Computed values

Within r2SCAN+rVV10, a free-standing (100) film of 6 cation layers cut from polar orthorhombic (Pca21) HfO2 (polar axis c, with 1 HCl taken up on each face per 25 Å² cell) (remark: not checked against measurements; sensitive to the arrangement of H; the k-mesh can miss a band edge) is found to have a mean electron affinity χ of the two faces, referenced to the bulk conduction band minimum of 3.50 eV.

The band of the skeletal bend at CH bonded to two C and Hf (the lower in wavenumber of 2 such; 2 modes per cell) at the reacting site after the step O-H* + HfCp(NMe2)3 → O-Hf(C5H5)(NMe2)2* + HNMe2 on Q³ α-cristobalite SiO2(101) surface (4.9 SiOH nm⁻²) (computational cell 1.6 nm² in area) was studied in GGA-PBEsol (remark: such values missed their lab check in r2SCAN+rVV10; the product may have lower forms), where its intensity-weighted ⟨ν̃_harm⟩ equals 612 cm⁻¹.

Within LAK on r2SCAN geometries, an O atom (bonded to 2 In and 1 Ga; 2.93 Å from the defect) at an O vacancy (charge +2; the missing O was bonded to 2 In and 1 Zn; nearest metals In at 2.6 Å, In at 2.6 Å, Zn at 2.9 Å, Ga at 3.1 Å and In at 3.5 Å) in amorphous multicomponent oxide with In, Ga and Zn cations in a mole ratio of 3:1:1 (remark: such values missed their lab check; a learned potential made the glass; includes a lasting rearrangement of the glass) is found to have a ¹⁷O quadrupolar coupling constant C_Q of 4.29 MHz.

A Zn atom (bonded to 3 O at 1.87 to 1.93 Å) in amorphous InGaZnO4 with a low mass density of 5.53 g cm⁻³ (quenched, defect-free, sample ID 3) was studied in r2SCAN with semicore states (remark: such values missed their lab check; a learned potential made the glass), where its ⁶⁷Zn NQCC (C_Q) equals 54.3 MHz.

Within GGA-PBEsol, a single adatom of Co on Mo(110) with one quarter of its top-layer sites taken by Al (remark: the same calculation in r2SCAN+rVV10 missed its lab check on metal adatoms; functionals disagree on its spin; the added element's arrangement is assumed) is found to have an atomic adsorption energy with respect to the isolated atom (negative means binding) of -5.048 eV.

the elementary step AlI4* → AlI3* + I* at the Al/Sc-terminated (111) surface of Al3Sc was studied in r2SCAN+rVV10//rev-vdW-DF2 (remark: the same calculation in rev-vdW-DF2 missed its lab check; further bonds break past the saddle), where its forward activation barrier from the adsorbed reactant equals 0.22 eV.

Au_i in 4H-silicon carbide (space group P63mc) (in the lowest-lying minimum on its diffusion path) was studied in GGA-PBEsol (remark: a rival form or path lies close; not checked against measurements), where its relaxation volume at charge +1, Fermi level at the top of the valence band equals 20.9 Å3 and its Ω_rel for q = +1 with E_F at the conduction-band minimum equals 21.1 Å3.

Within HSE, an O vacancy with added NH near the interface of amorphous SiO2 on amorphous InGaZnO4 (model 2) (1.7 Å into the amorphous SiO2 from interface 1) (remark: one site in one model; a nearby site is lower; a lower state of another sort isn't counted; includes a wider rearrangement of the stack; not checked against measurements) is found to have a NH-radical binding energy (bound if >0), q = +1 before and after binding of 5.41 eV.

Within DD-PBE0 on HSE06 geometries, interstitial H in β-Si3N4 (space group P63/m) (charge 0, spin 1/2, about C3h symmetry, nucleus: Si with 4 N at 1.73 to 1.74 Å, 2.68 Å from the atom with the most spin, mean of 3 alike) (remark: this charge is never the stable one; the isotropic part lacks core polarization) is found to have an isotropic part of the ²⁹Si hyperfine tensor of -2.48 MHz and an anisotropic ²⁹Si hyperfine constant b (A∥ = a + 2b) of -0.49 MHz.

The reaction Ge2H6(g) → GeH3* + GeH3* (dissociative adsorption) at two bonded surface atoms (bare Ge and bare Ge) on otherwise hydrogen-covered silicon (110) surface (slab model with a 1.25 nm² lateral cell) was studied in RPBE//r2SCAN+rVV10 (remark: not checked against measurements; other bonds change too; the product isn't quite the equation's), where its overall reaction energy, from the separated reactants to the product equals 0.46 eV.

An In atom (bonded to 5 O and 1 H; to 6 O without the defect; 1.97 Å from the defect) at an O vacancy holding one H (charge +1; as H on metal; the missing O was bonded to 2 In and 1 Ga; nearest metals In at 1.9 Å, In at 2.1 Å, Ga at 2.6 Å, Ga at 3.1 Å and Ga at 3.3 Å) in amorphous indium-gallium oxide (2:1 In:Ga) was studied in r²SCAN (remark: not checked against measurements; a learned potential made the glass; without the cell's charged background, about 0.2 eV higher per unit of positive charge; with the core hole its sign may differ), where its In 1s BE shift (initial state only) vs. mean In BE of the defect-free film equals -0.17 eV and its ΔE_B(In 1s, initial state) with respect to the same site in the defect-free cell equals 0.46 eV.

Within ωB97M-V//PBE0-D3(BJ), the gas-phase reaction [Zn(vinyl)2]2 → 2 Zn(vinyl)2 (remark: not checked against measurements; the dimer is a loose pair) is found to have a ΔH_diss(298 K) of 43.8 kJ/mol, a Gibbs free energy of reaction at 298 K and 1 bar of -11 kJ/mol, a Gibbs free energy of reaction at 500 K and 1 bar of -49 kJ/mol and a Gibbs free energy of reaction at 700 K and 1 bar of -87 kJ/mol.

Within r2SCAN on r2SCAN+rVV10 geometries, a C atom (in C4F4; bonded to F and C, and to O of the surface) of reacted hexafluorobutadiene (split into C4F4 (on O and Zr) and 2 × F (on Zr)) on clean m-ZrO2(-111) (areal coverage of 0.75 per square nanometer) (remark: other products may be lower) is found to have a ground-state Bader charge of C of 1.60 e.

Within r²SCAN, an O atom (bonded to 1 Ga and 3 Zn; 3.28 Å from the defect) at an O vacancy holding one H (charge +1; as H on metal; the missing O was bonded to 1 Ga and 3 Zn; nearest metals Zn at 1.7 Å, Zn at 1.9 Å, Zn at 2.2 Å, Ga at 2.9 Å and Zn at 2.9 Å) in amorphous multicomponent oxide with In, Ga and Zn cations in a mole ratio of 1:3:6 (remark: such values missed their lab check; a learned potential made the glass) is found to have a ¹⁷O quadrupolar coupling constant C_Q of -2.89 MHz and an EFG asymmetry parameter η of 0.59.

Within r²SCAN, Pca2_1 Hf0.5Zr0.5O2:Si with 3.12% Si on the cation sublattice and 1.56% uncompensated O vacancies on the O sublattice (mechanically free, single Zr16Hf15SiO63 SQS, monodomain, long axis as 1, polarization as 3, sign of P taken from the fluorite reference) (remark: not checked against measurements) is found to have an elastic modulus C44 of 85 GPa, an elastic modulus C55 of 82 GPa and an elastic modulus C66 of 115 GPa.

Within r2SCAN+rVV10, a single adatom of Ru on W(110) with one quarter of its top-layer sites taken by Ni (remark: the added element's arrangement is assumed) is found to have an energy change for site exchange with a surface atom of -0.220 eV.

Al(C2H5)F(ads) on Al3Ta(110) with Al termination was studied in rev-vdW-DF2, where its Bader charge on the adsorbate (net) equals -0.32 e, its ΔΦ upon adsorption (1 adsorbate per 1.4 nm²) equals -0.06 eV and its largest harmonic frequency of the adsorbed species equals 2970 cm⁻¹.

the product complex of the vapor-phase ligand redistribution HfF4 + Al(CH3)2Cl → HfClF3 + Al(CH3)2F (2S+1 = 1) was studied in ωB97X-D3(BJ), where its d(Al–F) for the bond formed by the reaction equals 1.83 Å and its Mayer bond order of the Al–F bond formed in the reaction equals 0.55.

Within RPBE//rev-vdW-DF2, H transfer from adsorbed cyclo[CH2CH2CH2CHCH2CH2CHCH] to the Cu(111) surface to form adsorbed cod (cod: 1,5-cyclooctadiene) is found to have a forward activation barrier from the adsorbed reactant of 0.38 eV.

the Cl + Ge system (two neutral atoms in free space) (lowest-energy electronic solution found, vs. two non-interacting atoms) was studied in scalar-relativistic r2SCAN (remark: not checked against measurements), where its pair interaction energy at an interatomic distance of 1.1 Å equals 56.78 eV, its pair interaction energy at an interatomic distance of 1.2 Å equals 35.98 eV, its pair interaction energy at an interatomic distance of 1.3 Å equals 21.77 eV, its pair interaction energy at an interatomic distance of 1.4 Å equals 12.22 eV, its pair interaction energy at an interatomic distance of 1.5 Å equals 5.900 eV and its pair interaction energy at an interatomic distance of 1.6 Å equals 1.793 eV.

Within r2SCAN on r2SCAN+rVV10 geometries, the reaction Si-F + HCl → Si-Cl + HF of one molecule with one Si-F bond in fluorosilicate glass (SiOF) with 7% F (modelled as Si36F8O68) (at one 1.57 Å bond picked as typical, with the attacked Si bonded to 1 F and 3 O, and the leaving F to 1 Si) (remark: the same calculation in r2SCAN+rVV10 missed its lab check on reaction energies; the glass is a bond-switching model) is found to have an energy of reaction (referenced to the free gas and pristine glass, with the byproduct desorbed to the gas phase, negative when favorable) of 0.77 eV.

the wet-etch step in which HF and H3O⁺ in water jointly break the Y-O bond of the Y2O3 cluster model YCl2(H2O)-OY(OH)2(H2O) (3 additional explicit water molecules, 1 M preassociated etchant, incoming ligand binds to the metal first) was studied in ωB97M-V/C-PCM//B3LYP-D4 (remark: this method missed its lab check; the metal has fewer neighbors than in many solids, so may react far more easily than its film; the metal may hold too few waters; ωB97M-V's barriers on metals are below measured ones; forms with a further bridge, which can be much lower, were left out), where its Gibbs free energy barrier at 25 °C (largest rise from the reactants or any preceding minimum) equals 72.1 kJ/mol and its log10(k_Eyring/s⁻¹) per bond at 25 °C with 1 mol/L pre-associated etchant equals 0.2.

The reaction O-H* + WF6 → O-WF5* + HF on a-Al2O3 slab with 7.2 surface OH per nm² (lateral cell area 1.11 nm², under 10 Pa of gas) was studied in transition-state theory on optB88-vdW//r2SCAN+rVV10 (remark: not checked against measurements; one patch of a glass that a learned potential made; other bonds change too; the slab has a lower form), where its Arrhenius-form activation energy for release of the gaseous product from the surface at 250 °C equals 0.66 eV and its log10 of the desorption rate constant of the gaseous product in s⁻¹ at 250 °C equals 9.5.

Within HSE, an O vacancy near the interface of orthorhombic Hf0.5Zr0.5O2(100) on amorphous SiO2 (0.3 Å into the orthorhombic Hf0.5Zr0.5O2 from interface 2, at a site bonded to 1 Hf + 1 Si + 1 Zr) (remark: one site in one model; this method missed its lab check; includes rebonding) is found to have a vertical level above valence band of orthorhombic Hf0.5Zr0.5O2 (charge -2 to -1) of 4.26 eV, an E_relax after vertical transition (-2 → -1) of 1.18 eV and a ΔQ between the relaxed geometries of charge states -1 and -2 of 5.7 amu^½ Å.